Computed values

1. GeAs (P-3m1): DFT-r2SCAN density 5.47 g/cm³, energy above competing phases 128 meV/atom, cohesive energy 3.31 eV/atom, states at Fermi level 0.06 per eV per atom; vs experiment: GeAs (tetragonal high-pressure phase (distorted NaCl), quenched, I4mm): density 6.1 g/cm³ (X-ray density)
2. Co2PtN (P63/mmc), spin-paired calculation: DFT-r2SCAN density 12.97 g/cm³, cohesive energy 4.85 eV/atom, states at Fermi level 0.575 per eV per atom
3. KNaZnB2O5 (P-1): DFT-r2SCAN density 3.04 g/cm³, energy above competing phases 26 meV/atom, cohesive energy 5.24 eV/atom
4. Cs3Ta2As4O12Cl (P21/m): DFT-r2SCAN density 4.73 g/cm³, energy above competing phases 24 meV/atom, cohesive energy 5.03 eV/atom
5. Ca15CuO16 (I-4m2): r²SCAN0 density 3.68 g/cm³, energy above competing phases 493 meV/atom
6. Ga2P2HCl (P21/m): r²SCAN+rVV10 density 3.29 g/cm³, energy above competing phases 43 meV/atom, cohesive energy 3.39 eV/atom
7. Ti21N23 (P4/mmm): DFT-PBEsol density 5.29 g/cm³, energy above competing phases 28 meV/atom, states at Fermi level 0.42 per eV per atom
8. Nb4PdPt8Au2 (Cm): DFT-r2SCAN density 16.85 g/cm³, energy above competing phases 36 meV/atom, cohesive energy 6.08 eV/atom, states at Fermi level 0.52 per eV per atom
9. RhTi2Se4 (C2/m): DFT-r2SCAN density 6.40 g/cm³, energy above competing phases 44 meV/atom, cohesive energy 4.64 eV/atom, states at Fermi level 0.53 per eV per atom
10. CsScReIr4Ge2 (P4/mmm): DFT-r2SCAN density 11.39 g/cm³, cohesive energy 5.74 eV/atom, states at Fermi level 0.352 per eV per atom
11. Hf8W4C11 (P63/mmc), no spin: DFT-r2SCAN density 13.76 g/cm³, cohesive energy 7.92 eV/atom, states at Fermi level 0.242 per eV per atom
12. NaRaBiTe3 (Cmcm): r²SCAN+rVV10 density 6.60 g/cm³, energy above competing phases 67 meV/atom, cohesive energy 3.17 eV/atom
13. SrLaAlTaO5N (Imm2): DFT-r2SCAN density 7.27 g/cm³, cohesive energy 6.72 eV/atom
14. Fe3GaSe2 (P63/mmc): DFT-r2SCAN density 5.91 g/cm³, energy above competing phases 157 meV/atom, cohesive energy 3.86 eV/atom, states at Fermi level 0.29 per eV per atom
15. Hg3Pd2Ir3Te6 (Cmcm): DFT-r2SCAN density 10.59 g/cm³, energy above competing phases 51 meV/atom, cohesive energy 3.43 eV/atom, states at Fermi level 0.31 per eV per atom
16. Nb2MoCN2 (P-6m2): DFT-r2SCAN density 8.32 g/cm³, energy above competing phases 34 meV/atom, cohesive energy 6.86 eV/atom, states at Fermi level 0.14 per eV per atom